Computed values

TaNbC2 (space group P-6, hexagonal), under biaxial strain of +2.4% in the (0001) plane; r2SCAN meta-GGA; unit-cell edge length a: 5.433 Å; lattice constant c: 5.891 Å; ρ_calc: 9.854 g/cc; mean nearest-neighbour distance: 2.184 Å; minimum distance from Ta to its nearest neighbors: 2.206 Å; maximum first-shell bond length around tantalum: 2.235 Å